When Mn2Ag2NiO6 in #146 (under 6 GPa) is calculated with evGW@r²SCAN, the calculated band gap is 3.62 eV.
We ran SCAN on wurtzite InSb in #186 and found that its calculated band gap is 0.00 eV. As measured, InSb (ZnS type, F-43m) has a band gap of 0.17 eV (298 K).